Simulation summary

Formula; Symmetry; Method; Result
In3Al5O12; Ia-3d; r²SCAN; "energy of the next band above the CBM at the same k-point, relative to the CBM 2.04 eV; minimum energy spacing between the highest and second-highest valence bands near the band edge 0.00 eV; effective hole mass mh* along the direction of smallest mass 14.11 mₑ; mh* along the heaviest direction 14.11 mₑ; splitting between the spin-up and spin-down valence band maxima 0.00 eV; vertical energy spacing from the valence band edge to the next band below 0.05 eV"
Li2SnTeO6; Pnn2; r²SCAN; "energy of the next band above the CBM at the same k-point, relative to the CBM 1.76 eV; minimum energy spacing between the highest and second-highest valence bands near the band edge 0.10 eV; effective hole mass mh* along the direction of smallest mass 1.33 mₑ; mh* along the heaviest direction 8.97 mₑ; splitting between the spin-up and spin-down valence band maxima 0.00 eV; vertical energy spacing from the valence band edge to the next band below 0.23 eV"
Mg(OH)F; #62; r²SCAN; "energy of the next band above the CBM at the same k-point, relative to the CBM 2.08 eV; minimum energy spacing between the highest and second-highest valence bands near the band edge 0.00 eV; effective hole mass mh* along the direction of smallest mass 0.86 mₑ; splitting between the spin-up and spin-down valence band maxima 0.00 eV; vertical energy spacing from the valence band edge to the next band below 0.01 eV"
Rb2AlH2F3; #65; r²SCAN; "energy of the next band above the CBM at the same k-point, relative to the CBM 2.10 eV; minimum energy spacing between the highest and second-highest valence bands near the band edge 0.93 eV; effective hole mass mh* along the direction of smallest mass 1.76 mₑ; mh* along the heaviest direction 6.18 mₑ; splitting between the spin-up and spin-down valence band maxima 0.00 eV; vertical energy spacing from the valence band edge to the next band below 1.41 eV"